When the band of the bend of OH bonded to Si (mixed with the Si-O stretch of OH bonded to Si; 2 modes per cell) at the reacting site before the step O-HfBr3* + NH3 → O-HfBr2(NH2)* + HBr (earlier: HfBr4 binds at O-H and loses Br as HBr) on SiO2(101) (α-cristobalite, 4.9 single silanols/nm²) (computational cell 1.6 nm² in area) is calculated with DFT (PBEsol) (remark: not checked against measurements; rough, from few k-points), the per-cell infrared absorption intensity summed over x and y in the surface plane is 210 km/mol.
When the band of the scissor of NH2 bonded to Hf and Si (mixed with the scissor of NH2 bonded to Hf; scissor of NH2 bonded to Si; 2 modes per cell) at the reacting site after the step N-HfCl(NH2)2* + NH3 → N-Hf(NH2)3* + HCl (earlier: HfCl4 binds at N-H and loses Cl as HCl, then NH3 replaces the grafted group's Cl with NH2, releasing HCl (twice)) on (0001) face of beta-Si3N4 carrying 6.0 NH2 sites and 6.0 NH sites per nm² (computational cell 1.5 nm² in area) is calculated with rev-vdW-DF2 (remark: not checked against measurements; the product may have lower forms), the IR band intensity per simulation cell (electric field along the surface normal) is 2.8 km/mol.
When the band of the antisymmetric C-H stretch of CH3 bonded to Si (6 modes per cell) at the reacting site after the step O-H* + SiMe3(NMe2) → O-SiMe3* + HNMe2 on hydroxylated α-Al2O3(1-102) surface with 4.1 terminal and 4.1 bridging OH groups per nm² (computational cell 1.2 nm² in area) is calculated with DFT (PBEsol) (remark: not checked against measurements; the product may have lower forms; rough, from few k-points), the per-cell infrared absorption intensity summed over x and y in the surface plane is 51 km/mol.
We ran r2SCAN+rVV10 on the band of the antisymmetric C-H stretch of CH3 bonded to N (4 modes per cell) at the reacting site after the step SiMe3(NMe2) → SiMe3* + NMe2* on bare Cu(110) surface (computational cell 1.1 nm² in area) (remark: not checked against measurements; the product may have lower forms) and found that its IR band intensity per simulation cell (electric field along the surface normal) is 37 km/mol.
When the band of the bend of OH bonded to Si (4 modes per cell) at the reacting site after the step O-H* + MoO2Cl2 → O-MoO2Cl* + HCl on Si(111), with one OH on each top Si atom (1.2 nm² cell) is calculated with DFT (PBEsol) (remark: not checked against measurements; an idealized termination; the product may have lower forms), the IR band intensity per simulation cell (electric field along the surface normal) is 56 km/mol.
When the band of the symmetric Mo-O stretch of O bonded to In and Mo (one mode per cell) at the reacting site after the step MoO2Cl2 → MoO2Cl* + Cl* on bare InP(110) (computational cell 1.5 nm² in area) is calculated with rev-vdW-DF2 (remark: not checked against measurements; the product may have lower forms), the IR band intensity per simulation cell (electric field along the surface normal) is 0.1 km/mol.
When the band of the antisymmetric C-H stretch of CH3 bonded to three Ru (2 modes per cell) at the reacting site after the step SiMe3* → SiMe2* + Me* (earlier: SiMe3(NMe2) dissociates at its bond to NMe2) on bare Ru(0001) (1.0 nm² cell) is calculated with rev-vdW-DF2 (remark: not checked against measurements; the product may have lower forms), the IR band intensity per simulation cell (electric field along the surface normal) is 0.1 km/mol.
When the band of the antisymmetric C-H stretch of CH2 bonded to C and three Mo (one mode per cell) at the reacting site before the step Et* + H* → C2H6 (earlier: C2H6 dissociates at a bond to H) on bare Mo(110) surface (computational cell 1.1 nm² in area) is calculated with DFT (PBEsol) (remark: not checked against measurements), the IR band intensity per simulation cell (electric field along the surface normal) is 0.0 km/mol.
We ran rev-vdW-DF2 on the band of the antisymmetric deformation of CH3 bonded to N (the higher in wavenumber of 2 such; 2 modes per cell) at the reacting site before the step NMe2* + H* → HNMe2 (earlier: HNMe2 dissociates at a bond to H) on bare Ir(111) surface (computational cell 1.0 nm² in area) (remark: not checked against measurements) and found that its IR band intensity per simulation cell (electric field along the surface normal) is 3.1 km/mol.
When the band of the C-C stretch of CH2 bonded to C and Si (mixed with the C-C stretch of CH3 bonded to C; rock of CH3 bonded to C; the lower in wavenumber of 2 such; one mode per cell) at the reacting site after the step O-H* + Si(nPr)Cl3 → O-Si(nPr)Cl2* + HCl on hydroxylated m-HfO2(-111) with 2.3 terminal and 2.3 bridging OH groups per nm² (computational cell 1.3 nm² in area) is calculated with DFT (PBEsol) (remark: not checked against measurements; the product may have lower forms; rough, from few k-points), the per-cell infrared absorption intensity summed over x and y in the surface plane is 24 km/mol.
When the band of the N-H stretch of hydrogen-bonded NH2 bonded to Ga (one mode per cell) at the reacting site after the step N-H* + SiMe3(NMe2) → N-SiMe3* + HNMe2 on GaN(10-10) surface with each top-layer Ga capped by one NH2 and each top-layer N by one H (computational cell 1.0 nm² in area) is calculated with DFT (PBEsol) (remark: not checked against measurements; another conformer than in r2SCAN+rVV10; the product may have lower forms), the IR band intensity per simulation cell (electric field along the surface normal) is 0.1 km/mol.
When the band of the symmetric Pt-O stretch of O bonded to three Pt (one mode per cell) at the reacting site after the step MoO2Cl2 → MoOCl2* + O* on bare Pt(111) surface (computational cell 1.1 nm² in area) is calculated with r2SCAN+rVV10 (remark: not checked against measurements; the product may have lower forms), the IR band intensity per simulation cell (electric field along the surface normal) is 1.5 km/mol.
When the band of the antisymmetric deformation of CH3 bonded to Al (2 modes per cell) at the reacting site after the step O-H* + O-AlMe2* → (O)2AlMe* + CH4 (earlier: AlMe3 monomer binds at O-H and loses Me as CH4) on amorphous InGaZnO4 with a surface OH density of 6.9 nm⁻² (computational cell 1.2 nm² in area) is calculated with DFT (PBEsol) (remark: not checked against measurements; one small patch, and a learned potential made the glass; another conformer than in r2SCAN+rVV10; the product may have lower forms), the IR band intensity per simulation cell (electric field along the surface normal) is 1.2 km/mol.
We ran DFT (PBEsol) on the band of the antisymmetric Mo-O stretch of O bonded to Mo (mixed with the Si-O stretch of O bonded to Mo and Si; one mode per cell) at the reacting site after the step O-H* + MoO2Cl2 → O-MoO2Cl* + HCl on 4H-SiC(0001) passivated with one OH group per surface silicon (computational cell 1.0 nm² in area) (remark: not checked against measurements; an idealized termination; the product may have lower forms; rough, from few k-points) and found that its per-cell infrared absorption intensity summed over x and y in the surface plane is 190 km/mol.
We ran r2SCAN+rVV10 on the band of the Co-S stretch of S bonded to C and three Co (mixed with the skeletal bend at S bonded to C and three Co; skeletal bend at Co bonded to 9 Co and S; the higher in wavenumber of 2 such; one mode per cell) at the reacting site after the step EtSH → SEt* + H* (EtSH dissociates at a bond to H) on bare Co(0001) surface (computational cell 0.8 nm² in area) (remark: not checked against measurements; the product may have lower forms) and found that its IR band intensity per simulation cell (electric field along the surface normal) is 0.0 km/mol.
When the band of the bend of GeH bonded to three Ge (2 modes per cell) beside the reacting site before the step SiH2Cl2(g) → SiHCl2* + H* (at two bonded surface atoms (bare Ge and bare Ge)) on otherwise H-covered Ge(110) (1.4 nm² cell) is calculated with rev-vdW-DF2 (remark: not checked against measurements), the IR band intensity per simulation cell (electric field along the surface normal) is 1.6 km/mol.